DFT results

rev-vdW-DF2 predicts that LaAsTe (#62) has a net magnetic moment of 0.00 μB/atom.
r2SCAN+rVV10 gives InSiP (#44) a net magnetic moment of 0.00 μB/atom.
HSE06 gives BeCd3Se4 (#121) a net magnetic moment of 0.00 μB/atom.
r2SCAN gives Mo2SbS2 (P21/m) a net magnetic moment of 0.00 μB/atom.
r2SCAN predicts that LaBa5O6 (#12) has a net magnetic moment of 0.00 μB/atom.
r2SCAN gives LaBN2 (#2) a net magnetic moment of 0.00 μB/atom.
r2SCAN gives Al2Mg5Sr (#71) a net magnetic moment of 0.00 μB/atom.
r2SCAN gives Li4Ca3Si2N6 (C2/m) a net magnetic moment of 0.00 μB/atom.
r2SCAN predicts that Au3Li (#221) has a net magnetic moment of 0.00 μB/atom.
r2SCAN gives In3Sr4Ge (#38) a net magnetic moment of 0.00 μB/atom.
r2SCAN gives TiBaN2 (#129) a net magnetic moment of 0.00 μB/atom.
r2SCAN predicts that NbNdCa2O6 (#7) (remark: 4f moments left out) has a net magnetic moment of 0.00 μB/atom.